| Compound | Space group | System | Method | Remark | Result |
|---|---|---|---|---|---|
| hexagonal Cu₁₀Sn₃ | P6₃/m | Bi_Sn defect, 1 out of 6 | vdW-DF2 | doubtful: it includes the strain energy of another functional's geometry | energy of substitution 0.55 eV |
| triclinic MgMn₂P₂O₈F₂ | P1 | neutral Mg_Mn defect (site 1 of 2), calculated in a cell of 30 atoms | r2SCAN+rVV10 | - | total magnetization of the cell 11 μ_B; maximum atom-resolved spin moment 3.694 μ_B |
| CaBi2ZrO6 | R3 | Cd substituting for Bi (site 2 of 2), 1 in 8 | PBEsol | - | energy of substitution 1.65 eV |
| PdCoO₂ delafossite | - | Au_Co defect, 1 out of 7 | r2SCAN+rVV10 | - | density of states within about 0.4 eV of the Fermi energy 0.377 states/eV per atom |
| hexagonal HfPtGa | P-62c | Sn_Ga defect, 1 out of 12 | HSE06 | - | density of states within about 0.4 eV of the Fermi energy 0.207 states/eV per atom |
| fluorite-type AmO₂ | - | P_O defect, 1 out of 16 | HSE06 | doubtful | density of states within about 0.4 eV of the Fermi energy 0.354 states/eV per atom; degree of spin polarisation around E_F 94.00 % |
| W2Ru3Co3 | P-6m2 | - | r2SCAN | - | lattice parameter a 5.311 angstrom; unit-cell parameter c 4.189 angstrom |
| trigonal Ti₁₀Ga₆C | P-31m | - | r2SCAN | - | density of states within about 0.4 eV of the Fermi energy 0.841 states/eV per atom |
| MgHg3SeTe3 | Pmm2 | - | GAM | - | θ_D^el 141.9 K |
| rhombohedral Zn₇S₄Te₃ | R3m | Se_Te defect (site 1 of 3), 1 out of 9 | r2SCANh+SOC | - | theoretical largest energy gap near the Fermi level 0.959 eV; theoretical energy of the lowest unoccupied state relative to the highest occupied state 0.959 eV |
| HfSn2SiO8 | I-4m2 | neutral Sn vacancy (8-fold site), 48-atom cell, from the pure elements | MACE-MPA-0 (machine-learned potential) | - | formation energy 10.00 eV |
| (100) tetragonal BaPd₂InAl surface | P4/nmm | d_slab = 9.1 Å | HSE06 | - | density of states within about 0.2 eV of the Fermi energy 0.506 states/eV per atom |
| ScIn2AlGaN5 | Cm | - | PET-MAD-S 1.6+D3(BJ) (machine-learned potential) | - | isotropic shear modulus μ (Hill approximation) 70.19 GPa; Young's modulus E in the Hill approximation 184.0 GPa; highest phonon frequency at q = 0 for the cell used in the calculation 708.1 cm⁻¹; E_mix (ref. ScIn₂Ga₂N₅ and ScIn₂Al₂N₅, both Cm) 1.583 meV per atom; Poisson's ratio (Hill) 0.310; polycrystalline longitudinal sound velocity 6.786 km s⁻¹ |
| Mn2GeO4 | Pbam | (010) surface, 9.3 Å film | r2SCAN+rVV10 | not the ground state | ionisation energy 4.25 eV |
| CsPdBr3 | C2/c | - | PBEsol | - | formation enthalpy -1.07 eV/atom |
| hexagonal Lu₃Ni₂PdPb₃ | P-62m | - | MS-PBEl | - | density of states within about 0.4 eV of the Fermi energy 0.444 states/eV per atom |
| orthorhombic Rb₂SSe₂ | Cmc2₁ | - | r2SCAN | - | volume 34.0 Å³/atom |
| orthorhombic Ca₃MgCuSe₅ | Imm2 | - | LDA | - | density of states within about 0.4 eV of the Fermi energy 0.435 states/eV per atom |
| cubic TiTaMoRh | F-43m | - | PET-OMAD-S (machine-learned potential) | - | incompressibility 207 GPa |
| tetragonal Fe₄PdPt₄ | I4/mmm | - | MACE-MPA-0 (machine-learned potential) | - | incompressibility 197 GPa |
| (010) orthorhombic HfTiV₂O₈ surface | Cmmm | d_slab = 9.9 Å | HSE06 | doubtful | theoretical band gap 0.53 eV |
| monoclinic RbNaPtAs₂ | C2/c | neutral Vac_Na defect, calculated in a cell of 30 atoms | HSE06 | - | theoretical largest energy gap near the Fermi level 1.218 eV; theoretical energy of the lowest unoccupied state relative to the highest occupied state 0.000 eV |
| monoclinic Hf₂Sn₂Ge₄SO₁₅ | Cm | widely separated impurity pair | mBEEF | doubtful: it includes the strain energy of another functional's geometry | pair interaction energy (negative = attractive) -0.780 eV |
| (110) tetragonal Ta₅Mo₄ surface | I4/mmm | d_slab = 20.4 Å | r2SCAN+SOC | - | WF 4.77 eV |